DFT results

Within the RPA on formation and cohesion (on r2SCAN's orbitals), ZrTiC (C2/m, #12) (remark: from hcp Zr and hcp Ti) is found to have a random-phase-approximation (RPA) formation energy of -0.68 eV/atom.

Mn2Fe5Al (P4/mmm) (double counting: fixed, bands: pbesol, kelvin: 300) was studied in PBEsol+DMFT at 300 K with a fixed double counting, where its relative DMFT spectral weight of the magnetic ions at the poorer gap edge (taken as 0 for no gap or a gap set by a wide band) equals 0.00 %.

Within PBEsol+DMFT at 600 K with a fixed double counting, paramagnetic, La4Pd3Sn4 (R3, #146) is found to have a PM-state E_gap (DMFT) of 0.0 eV, a mass renormalisation factor within DMFT of 1.01, a Sommerfeld coefficient γ per formula unit from DMFT of 21.2 mJ/(mol K²), a largest equal-time local moment along one axis in DMFT of 0.72 μB and a largest long-lived local moment of the paramagnet along a single axis from dynamical mean-field theory of 0.00 μB.

The (10-10) face of YCo3Ni2 (P6/mmm, #191) was studied in r2SCAN, where its E_surf equals 1.96 J m-2.

Within HSE06, Cd3Ga2Se6 (R3, #146) is found to have a calculated bandgap energy of 1.86 eV.

Within HSE06, KBBr3 (P21/c) is found to have a calculated minimum direct energy gap of 5.78 eV.

Cs3SbH2 (P-1, #2) was studied in diffusion Monte Carlo on cohesion (with LDA's fixed nodes), where its DMC atomization energy per atom equals 2.01 eV/atom.

Within r2SCAN+rVV10, the (100) face of Pt2Bi3Sb (P2_1, #4) is found to have an E_vac − EF of 4.31 eV.

Na2BaTa2O7 (I4/mmm) was studied in HSE06, where its calculated minimum direct energy gap equals 3.92 eV.

The (10-17) face of ScTi4N5 (R-3m, #166) was studied in r2SCAN, where its E_vac − EF equals 2.23 eV.

Within G0W0 from r2SCAN, Mg4CdO5 (C2/m, #12) is found to have a minimum direct G0W0 band gap (r2SCAN starting point) of 5.92 eV and an offset of the smallest direct gap above the band gap in G0W0 starting from r2SCAN of 0.51 eV.

Within r2SCAN, Li3MoO4 (Pmmn, #59) is found to have a net magnetic moment μ of 0.00 Bohr magnetons per atom.

Ba3Ir4Ga4 (I-43m, #217) was studied in r2SCAN, where its compression modulus equals 96 GPa.

RbLiCl2 (Cmcm, #63) was studied in r2SCAN, where its compression modulus equals 20 GPa.

Within r2SCAN, Sr2Au3Ga5 (Ibam, #72) is found to have a rigidity modulus of 28 GPa and a Young's modulus of 75 GPa.

Sr3Fe2O7 (I4/mmm) was studied in HSE06, where its bulk modulus calculated with the HSE06 hybrid functional equals 135 GPa, its elastic shear modulus μ at the HSE06 level equals 76 GPa and its modulus of elasticity (HSE06) equals 192 GPa.